According to DFT-PBEsol, tetragonal Zn2PAt (110) [I-42d, no. 122] (6.3 Å thick) has a surface energy σ of 0.4 J/m².
According to r²SCAN+rVV10, monoclinic Al2In3NP4 (010) [Cm, no. 8] (7.8 Å thick) has a surface energy σ of 1.0 J/m².
According to HISS+SOC, the (001) surface of AlSb [P42/mnm] (10.9 Å film) (remark: doubtful: it includes the strain energy of another functional's geometry) has a surface energy σ of 0.6 J/m².
At the PET-OMat-S (machine-learned potential) level, the (001) surface of CoPSe [P213] (13.8 Å film) shows a surface energy σ of 1.0 J/m².
According to DFT-PBEsol, the (100) surface of CoPt2Cu [I4/mmm] (3.8 Å film) has a surface energy σ of 2.3 J/m².
According to DFT-r2SCAN, the (110) surface of TiNi4Al5 [P4/mmm] (4.0 Å film) has a surface energy σ of 1.8 J/m².
At the PET-MAD-S 1.6 (machine-learned potential) level, orthorhombic discandium trisulfide (001) [Fddd, no. 70] (10.9 Å thick) shows a surface energy σ of 0.6 J/m².
According to r²SCAN+SOC, the (11-20) surface of rhombohedral cesium hexafluoroiodate(V) [R-3, no. 148] (8.1 Å thick) (remark: doubtful: it includes the strain energy of another functional's geometry) has a surface energy σ of 0.0 J/m².
According to DFT-r2SCAN, tetragonal rubidium silver bismuth chloride (100) [I4/m, no. 87] (7.3 Å thick) has a surface energy σ of 0.2 J/m².
At the MACE-MPA-0 (machine-learned potential) level, the (111) surface of Co8N [Fm-3m] (12.3 Å film) shows a surface energy σ of 2.4 J/m².
According to DFT-PBEsol, the (11-20) surface of NaIrS2 [P-3m1] (7.3 Å film) has a surface energy σ of 1.2 J/m².
At the DFT-r2SCAN level, orthorhombic CoNbGe (010) [Pnma, no. 62] (5.6 Å thick) shows a surface energy σ of 2.7 J/m².
According to rMS-RPBEl, the (10-11) surface of SrMg2P2O8 [P-3] (11.8 Å film) (remark: doubtful: it includes the strain energy of another functional's geometry) has a surface energy σ of 0.4 J/m².
At the DFT-PBEsol level, monoclinic Ga3Fe7 (110) [C2/m, no. 12] (10.5 Å thick) shows a surface energy σ of 2.5 J/m².
According to DFT-HSE06, the (100) surface of HfZrN2O [I4mm] (8.0 Å film) has a surface energy σ of 1.1 J/m².
At the DFT-HSE06 level, rhombohedral Al3Pd4Hf (11-20) [R-3m, no. 166] (4.4 Å thick) (remark: doubtful: it includes the strain energy of another functional's geometry) shows a surface energy σ of 1.4 J/m².